Task: estimate the LDA result for Pca2₁ Hf<sub>0.5</sub>Zr<sub>0.5</sub>O<sub>2</sub> with Ca on 6.25% and Nb on 12.5% of the cation sites (0 GPa, one Hf<sub>13</sub>Zr<sub>13</sub>Nb<sub>4</sub>Ca<sub>2</sub>O<sub>64</sub> quasirandom supercell, spatially uniform +P to −P switching, tetragonal pathway) (remark: the same calculation in r2SCAN+rVV10 missed its lab check; the tetragonal structure is no minimum here, so the path may pass by others; real films switch at far lower fields).
Answer: intrinsic coercive field from the path's steepest slope (forward) 9.8 MV/cm and intrinsic coercive field from the path's steepest slope (backward) 14.0 MV/cm